{"compound": "the reaction Al(CH3CH(CH2)CH3)2* + ZrBr4* → Al(CH3CH(CH2)CH3)2Br* + ZrBr3* on Al-terminated D023-ZrAl3(110)", "method": "harmonic transition-state theory on RPBE//rev-vdW-DF2", "remark": "further bonds break past the saddle", "log10 k_fwd (s⁻¹ per site, unit coverages) at 200 °C": 6.1, "log10 k_fwd (s⁻¹ per site, unit coverages) at 300 °C": 7.3, "log10 k_fwd (s⁻¹ per site, unit coverages) at 400 °C": 8.2, "base-10 logarithm of the per-site reverse rate constant in s⁻¹ at 300 °C and unit coverages": 11.3}
{"compound": "HCHO* dissociation to HCO* + H* on CH2CHCHCH2/Ru(0001) with 2.0 CH2CHCHCH2 species/nm²", "system": "surface cell area 1.02 nm²", "method": "harmonic transition-state theory on rev-vdW-DF2", "remark": "this method missed its lab check on clean surfaces' barriers", "decadic logarithm of the forward rate coefficient in s⁻¹ at 200 °C": 12.0, "decadic logarithm of the forward rate coefficient in s⁻¹ at 300 °C": 12.2, "decadic logarithm of the forward rate coefficient in s⁻¹ at 400 °C": 12.4}
{"compound": "the reaction SiCl2CH3* → SiClCH3* + Cl* on Sc/Si-terminated ScSi(010) (axes c < a < b)", "method": "harmonic transition-state theory on RPBE//rev-vdW-DF2", "remark": "no saddle was found on the path; a reactant or product has no intact minimum; further bonds break past the saddle", "decadic logarithm of the forward rate coefficient in s⁻¹ at 200 °C": 12.9, "decadic logarithm of the forward rate coefficient in s⁻¹ at 300 °C": 13.0, "decadic logarithm of the forward rate coefficient in s⁻¹ at 400 °C": 13.1}
{"compound": "elementary step Hf(NH3)F4* → Hf(NH2)F4* + H* at the Hf/N-terminated (100) surface of HfN", "method": "harmonic transition-state theory on rev-vdW-DF2", "remark": "this method missed its lab check on barriers", "decadic logarithm of the forward rate coefficient in s⁻¹ at 200 °C": 1.9, "decadic logarithm of the forward rate coefficient in s⁻¹ at 300 °C": 3.6, "decadic logarithm of the forward rate coefficient in s⁻¹ at 400 °C": 4.8, "base-10 logarithm of the per-site reverse rate constant in s⁻¹ at 300 °C and unit coverages": -8.3}
{"compound": "the reaction Ti(N(CH3)2)2Cl2* + H* → Ti(N(CH3)2)2Cl* + HCl* on Si/Ti-terminated C54-TiSi2(131) (axes a < b < c)", "method": "harmonic transition-state theory on rev-vdW-DF2", "remark": "this method missed its lab check on barriers; a reactant or product has no intact minimum", "log10 k_fwd (s⁻¹ per site, unit coverages) at 200 °C": -1.4, "log10 k_fwd (s⁻¹ per site, unit coverages) at 300 °C": 1.5, "log10 k_fwd (s⁻¹ per site, unit coverages) at 400 °C": 3.5}
{"compound": "Br atom transfer from adsorbed MoO2Br2 to the Si-terminated Mo5Si3(110) surface, leaving MoO2Br*", "method": "harmonic transition-state theory on RPBE//rev-vdW-DF2", "remark": "the barrier may be too low, as DFT didn't follow the whole path; it probably has a faster way to split", "decadic logarithm of the forward rate coefficient in s⁻¹ at 200 °C": 12.1, "decadic logarithm of the forward rate coefficient in s⁻¹ at 300 °C": 12.4, "decadic logarithm of the forward rate coefficient in s⁻¹ at 400 °C": 12.5, "base-10 logarithm of the per-site reverse rate constant in s⁻¹ at 300 °C and unit coverages": 4.6, "log10 of the reactive uptake coefficient per gas-surface collision at T = 300 °C": 0.0}
{"compound": "decomposition of surface-bound RhCl(CO)2 to surface-bound Rh(CO)2 and Cl on Rh(211) with 7.5 coadsorbed O atoms per nm²", "system": "surface cell area 1.07 nm²", "method": "harmonic transition-state theory on RPBE//rev-vdW-DF2", "remark": "the layer rearranges into a higher form than its reference, and a lower one may exist; the barrier may be too high, as the path starts above the reactants' lowest state; may be too fast, as any rise to the separated fragments isn't counted", "decadic logarithm of the forward rate coefficient in s⁻¹ at 200 °C": 11.7, "decadic logarithm of the forward rate coefficient in s⁻¹ at 300 °C": 12.0, "decadic logarithm of the forward rate coefficient in s⁻¹ at 400 °C": 12.2}
{"compound": "the reaction CH3CH2OH* → CH3CHOH* + H* on Ir(111) precovered with 3.1 acac per nm²", "system": "1.61 nm² cell, acac: acetylacetonate", "method": "harmonic transition-state theory on r2SCAN+rVV10//rev-vdW-DF2", "remark": "the same calculation in rev-vdW-DF2 missed its lab check on clean surfaces' barriers; the layer has a lower arrangement that the search missed; the search may have missed a lower arrangement of the layer", "decadic logarithm of the forward rate coefficient in s⁻¹ at 200 °C": 4.4, "decadic logarithm of the forward rate coefficient in s⁻¹ at 300 °C": 5.9, "decadic logarithm of the forward rate coefficient in s⁻¹ at 400 °C": 7.0, "log₁₀ of the reaction probability per gas-surface collision at 300 °C, without blocking by the layer": -6.3}
{"compound": "cyclo[CH(SiI)CHCHCHCH]* → cyclo[CH(Si)CHCHCHCH]* + I* on the Si-terminated HfSi(210) surface (b < c < a setting)", "method": "harmonic transition-state theory on rev-vdW-DF2", "remark": "this method missed its lab check on barriers", "decadic logarithm of the forward rate coefficient in s⁻¹ at 200 °C": 9.9, "decadic logarithm of the forward rate coefficient in s⁻¹ at 300 °C": 10.4, "decadic logarithm of the forward rate coefficient in s⁻¹ at 400 °C": 10.7, "base-10 logarithm of the per-site reverse rate constant in s⁻¹ at 300 °C and unit coverages": 12.3}
{"compound": "SiCl2OCH(CH3)2* → CH3CH(CH3)O* + SiCl2* on Si/Ti-terminated Ti5Si3(0001)", "method": "harmonic transition-state theory on RPBE//rev-vdW-DF2", "remark": "the program warned about an electronic state; the barrier may be too low, as DFT didn't follow the whole path", "decadic logarithm of the forward rate coefficient in s⁻¹ at 200 °C": 5.1, "decadic logarithm of the forward rate coefficient in s⁻¹ at 300 °C": 6.5, "decadic logarithm of the forward rate coefficient in s⁻¹ at 400 °C": 7.5, "base-10 logarithm of the per-site reverse rate constant in s⁻¹ at 300 °C and unit coverages": -0.8}
{"compound": "reaction Al(CH3)2Cl* → Al(CH3)2* + Cl* on Al-terminated γ-TiAl(110) precovered with 17.5 Al per nm²", "system": "surface cell area 1.37 nm²", "method": "harmonic transition-state theory on RPBE//rev-vdW-DF2", "remark": "an adsorbed state may be short-lived; may be too fast, as any rise to the separated fragments isn't counted", "decadic logarithm of the forward rate coefficient in s⁻¹ at 200 °C": 10.6, "decadic logarithm of the forward rate coefficient in s⁻¹ at 300 °C": 11.1, "decadic logarithm of the forward rate coefficient in s⁻¹ at 400 °C": 11.5}
{"compound": "dissociation of adsorbed SiH3SiHSiH3 to adsorbed SiH3SiH and SiH3 on Si-terminated TiSi(210) (lattice constants b < c < a)", "method": "harmonic transition-state theory on RPBE//rev-vdW-DF2", "remark": "an adsorbate has partly split", "decadic logarithm of the forward rate coefficient in s⁻¹ at 200 °C": 7.2, "decadic logarithm of the forward rate coefficient in s⁻¹ at 300 °C": 8.2, "decadic logarithm of the forward rate coefficient in s⁻¹ at 400 °C": 8.9}
{"compound": "dissociation step *Al(CH3)Cl → *AlCl + *CH3 on the (0001) facet of Co", "method": "harmonic transition-state theory on r2SCAN+rVV10//rev-vdW-DF2", "remark": "the same calculation in rev-vdW-DF2 missed its lab check on barriers", "decadic logarithm of the forward rate coefficient in s⁻¹ at 200 °C": 8.6}
{"compound": "reaction Ru(C6H6)(chd)* → Ru(cyclo[CH2CHCHCHCHCH])(C6H6)* + H* on Al-terminated RuAl(100) precovered with 14.9 Al per nm²", "system": "1.61 nm² cell, chd: 1,3-cyclohexadiene", "method": "harmonic transition-state theory on RPBE//rev-vdW-DF2", "remark": "the barrier may be too high, as the path starts above the reactants' lowest state; the layer is metastable; the barrier may be too low, as DFT didn't follow the whole path; may be too fast, as any rise to the separated fragments isn't counted; the reactant is unbound in this method, so this means little", "decadic logarithm of the forward rate coefficient in s⁻¹ at 200 °C": 4.2, "decadic logarithm of the forward rate coefficient in s⁻¹ at 300 °C": 5.5, "decadic logarithm of the forward rate coefficient in s⁻¹ at 400 °C": 6.4}
{"compound": "cleavage of SiH3CH3* into SiH2CH3* and H* on the (100) face of Co/Si-terminated CoSi predosed with 0.6 iPr-dad per square nanometre", "system": "1.56 nm² cell, iPr-dad: 1,4-diisopropyl-1,4-diazabutadiene", "method": "harmonic transition-state theory on rev-vdW-DF2", "remark": "this method missed its lab check on clean surfaces' barriers; an adsorbed state may be short-lived; it may split as it lands", "decadic logarithm of the forward rate coefficient in s⁻¹ at 200 °C": 11.3, "decadic logarithm of the forward rate coefficient in s⁻¹ at 300 °C": 11.6, "decadic logarithm of the forward rate coefficient in s⁻¹ at 400 °C": 11.9}
{"compound": "the reaction Si2Cl6* → SiCl2SiCl3* + Cl* on Si-terminated TaSi2(10-12) precovered with 6.5 CH3O per nm²", "system": "1.53 nm² cell", "method": "harmonic transition-state theory on r2SCAN+rVV10//rev-vdW-DF2", "remark": "the same calculation in rev-vdW-DF2 missed its lab check on clean surfaces' barriers; the surface itself rearranges; the barrier may be too low, as DFT didn't follow the whole path; may be too fast, as any rise to the separated fragments isn't counted", "decadic logarithm of the forward rate coefficient in s⁻¹ at 200 °C": -2.4, "decadic logarithm of the forward rate coefficient in s⁻¹ at 300 °C": 0.4, "decadic logarithm of the forward rate coefficient in s⁻¹ at 400 °C": 2.3, "log₁₀ of the reaction probability per gas-surface collision at 300 °C, without blocking by the layer": -13.4}
{"compound": "decomposition of surface-bound (CH3)3CNH2 to surface-bound CH3C(CH2)(CH3)NH2 and H on Mo(110) with 5.3 coadsorbed I atoms per nm²", "system": "surface cell area 1.12 nm²", "method": "harmonic transition-state theory on RPBE//rev-vdW-DF2", "remark": "may be too fast, as any rise to the separated fragments isn't counted; the reactant is unbound in this method, so this means little", "decadic logarithm of the forward rate coefficient in s⁻¹ at 200 °C": -0.5, "decadic logarithm of the forward rate coefficient in s⁻¹ at 300 °C": 1.7, "decadic logarithm of the forward rate coefficient in s⁻¹ at 400 °C": 3.3}
{"compound": "H transfer to the surface (NH2* → NH* + H*) on the Si-terminated (112) slab of tetragonal WSi2 with a preadsorbed N layer of 7.2 atoms nm⁻²", "system": "surface cell area 1.24 nm²", "method": "harmonic transition-state theory on optB88-vdW//rev-vdW-DF2", "remark": "the same calculation in rev-vdW-DF2 missed its lab check on clean surfaces' barriers; the surface itself rearranges", "decadic logarithm of the forward rate coefficient in s⁻¹ at 200 °C": -3.0, "decadic logarithm of the forward rate coefficient in s⁻¹ at 300 °C": -0.3, "decadic logarithm of the forward rate coefficient in s⁻¹ at 400 °C": 1.5, "base-10 logarithm of the per-site reverse rate constant in s⁻¹ at 300 °C and unit coverages": -1.8}
{"compound": "SiH3Cl* → SiH3* + Cl* step on Si-terminated CoSi2(111) at a CO precoverage of 3.6 nm⁻²", "system": "surface cell area 1.12 nm²", "method": "harmonic transition-state theory on optB88-vdW//rev-vdW-DF2", "remark": "the same calculation in rev-vdW-DF2 missed its lab check on clean surfaces' barriers", "decadic logarithm of the forward rate coefficient in s⁻¹ at 200 °C": 2.2, "decadic logarithm of the forward rate coefficient in s⁻¹ at 300 °C": 3.8, "decadic logarithm of the forward rate coefficient in s⁻¹ at 400 °C": 5.0, "base-10 logarithm of the per-site reverse rate constant in s⁻¹ at 300 °C and unit coverages": 1.9, "log₁₀ of the reaction probability per gas-surface collision at 300 °C, without blocking by the layer": -7.3}
{"compound": "the reaction SiH4* → SiH3* + H* on Ru/Si-terminated CsCl-type RuSi(110) precovered with 14.4 Si per nm²", "system": "0.97 nm² cell", "method": "harmonic transition-state theory on rev-vdW-DF2", "remark": "this method missed its lab check on clean surfaces' barriers; the surface itself rearranges", "decadic logarithm of the forward rate coefficient in s⁻¹ at 200 °C": 2.8, "decadic logarithm of the forward rate coefficient in s⁻¹ at 300 °C": 4.2, "decadic logarithm of the forward rate coefficient in s⁻¹ at 400 °C": 5.3, "base-10 logarithm of the per-site reverse rate constant in s⁻¹ at 300 °C and unit coverages": 1.2, "log10 of the reactive uptake coefficient per gas-surface collision at T = 300 °C": -7.8}
{"compound": "Zr(CH3)2* dissociation to Zr(CH3)* and CH3* on the Si termination of ZrSi2(021) (c < a < b setting)", "method": "harmonic transition-state theory on RPBE//rev-vdW-DF2", "remark": "the barrier may be too low, as DFT didn't follow the whole path", "decadic logarithm of the forward rate coefficient in s⁻¹ at 200 °C": 10.3, "decadic logarithm of the forward rate coefficient in s⁻¹ at 300 °C": 10.7, "decadic logarithm of the forward rate coefficient in s⁻¹ at 400 °C": 11.0, "base-10 logarithm of the per-site reverse rate constant in s⁻¹ at 300 °C and unit coverages": 4.1}
{"compound": "surface IrCl(CO)3 splitting into IrCl(CO)2 and CO, all adsorbed, on Al/Ir-terminated IrAl(110) precovered with 2.0 CH3CH(CH2)CH3 per nm²", "system": "surface cell area 1.02 nm²", "method": "harmonic transition-state theory on r2SCAN+rVV10//rev-vdW-DF2", "remark": "the same calculation in rev-vdW-DF2 missed its lab check on clean surfaces' barriers; a bond is so stretched that an adsorbate may be little more than its pieces; an adsorbed state may be short-lived; it may split as it lands; may be too fast, as any rise to the separated fragments isn't counted; further bonds break past the saddle", "decadic logarithm of the forward rate coefficient in s⁻¹ at 200 °C": 7.5, "decadic logarithm of the forward rate coefficient in s⁻¹ at 300 °C": 8.5, "decadic logarithm of the forward rate coefficient in s⁻¹ at 400 °C": 9.2}
{"compound": "(CH3)3CNH2* → CH3C(CH2)(CH3)NH2* + H* on Pt(111)", "method": "harmonic transition-state theory on r2SCAN+rVV10//rev-vdW-DF2", "remark": "the same calculation in rev-vdW-DF2 missed its lab check on barriers", "decadic logarithm of the forward rate coefficient in s⁻¹ at 200 °C": 5.5, "decadic logarithm of the forward rate coefficient in s⁻¹ at 300 °C": 6.7, "decadic logarithm of the forward rate coefficient in s⁻¹ at 400 °C": 7.6, "base-10 logarithm of the per-site reverse rate constant in s⁻¹ at 300 °C and unit coverages": 4.3, "log10 of the reactive uptake coefficient per gas-surface collision at T = 300 °C": 0.0}
{"compound": "surface reaction SiBr2I_ads → SiBr2_ads + I_ads on tetragonal MoSi2(110) terminated by both Mo and Si atoms", "method": "harmonic transition-state theory on optB88-vdW//rev-vdW-DF2", "remark": "the same calculation in rev-vdW-DF2 missed its lab check on barriers; further bonds break past the saddle", "decadic logarithm of the forward rate coefficient in s⁻¹ at 200 °C": 11.0, "decadic logarithm of the forward rate coefficient in s⁻¹ at 300 °C": 11.2, "decadic logarithm of the forward rate coefficient in s⁻¹ at 400 °C": 11.4, "base-10 logarithm of the per-site reverse rate constant in s⁻¹ at 300 °C and unit coverages": 8.1}